| crystal | symmetry | functional | calculated density [g cm⁻³] | E_hull (compound itself excluded from the hull) [meV per atom] | atomization energy per atom [eV/atom] | total DOS at the Fermi energy [per eV per atom] |
|---|---|---|---|---|---|---|
| Rh2ZnTe | Fm-3m | r²SCAN+rVV10 | 10.76 | 271 | 4.11 | 0.88 |
| LiNb2S4 | Pnnm | r²SCAN+rVV10 | 4.29 | -2 | 5.35 | 0.38 |
| Sc2CuAl | Fm-3m | r²SCAN+rVV10 | 4.09 | 44 | 4.42 | 0.62 |
| Y5Rh2Te2 | Cmce | r²SCAN+rVV10 | 6.48 | 16 | 5.38 | 0.47 |